DFT results

compound & symmetry & case & method & remark & result & experiment \\
\hline
magnesium cadmium zinc sulfide MgCdZnS$_3$ & P3m1 & Hg substituting for Cd (Hg$_{Cd}$) (site 2 of 2), substitution level 1/6 & HSE06@PBE & - & theoretical widest gap near the Fermi level 2.393 eV; theoretical gap between filled and empty levels 2.393 eV & - \\
rhombohedral Al4C3 & R-3m & neutral C vacancy (6-fold site), 28-atom cell & revPBE & doubtful & net spin moment of the cell 0.480 μB; largest spin moment on one atom 0.018 μB & - \\
rock-salt indium mononitride & - & neutral vacancy on the In sublattice (V$_{In}$), In-rich case, periodic cell with 32 atoms & PBEsol & - & formation energy 3.94 eV & - \\
4H-cadmium diiodide & P6$_3$mc & free-standing 2D crystal, 2 layers thick & LDA & - & ionization potential 6.31 eV & - \\
cadmium zinc sulfide CdZnS$_2$ & R3m & - & PBEsol & - & volume 21.8 Å³/atom & - \\
zinc-blende InSb & F-43m & (110) surface, 11.7 Å film & HSEsol & - & electron affinity 3.96 eV & electron affinity = 4.59 eV (single crystal, (110) face, photoelectric threshold minus gap) \\
B20 manganese monogermanide(001) surface & - & 9.2-Å-thick slab & LDA & - & density of states within about 0.2 eV of the Fermi level 0.694 states/eV per atom; spin polarisation near the Fermi level -17.91 %; largest spin moment on one atom 2.498 μB & - \\
PdAu intermetallic & R$\bar{3}$m & neutral Pd-on-Au antisite (Pd$_{Au}$), 32-atom supercell & PBEsol & doubtful & density of states within about 0.4 eV of the Fermi level 0.729 states/eV per atom & - \\
β-zirconium chloronitride & - & free-standing 2D crystal, number of layers: 1 & SevenNet-0+D3(BJ) (machine-learned potential) & - & formation energy -1.89 eV/atom & - \\
2H-tantalum disulphide & - & free-standing 2D crystal, 5 layers thick & PBE+D3(BJ) & - & cleavage energy 0.56 J/m2 & - \\
wurtzite gallium mononitride(10$\bar{1}$0) surface & - & 5.6-Å-thick slab & PBE & - & mean distance to the nearest neighbour 1.859 Å; distance between the film's outermost nuclei 3.681 Å; shortest distance between two atoms 1.834 Å & - \\
scandium indium aluminum nitride ScIn$_2$AlN$_4$ & Cm & (010) facet, 3.4-Å-thick slab & r2SCAN & - & electron affinity 2.82 eV & - \\
Zn$_4$SSe$_3$(11$\bar{2}$0) surface & R3m & 7.9-Å-thick slab & PBEsol & - & electron affinity 3.74 eV & - \\
SiGeO$_4$ & P2$_1$ & - & PBEsol & - & shortest distance between two atoms 1.609 Å & - \\
HfSiSe & P4/nmm & (100) surface, 8.9 Å film & revPBE & doubtful: it includes the strain energy of another functional's geometry & surface energy 1.67 J/m2 & - \\
scandium aluminum nitride ScAlN$_2$ & P4/mmm & (110) facet, 6.4-Å-thick slab & LDA & - & electron affinity 2.53 eV & - \\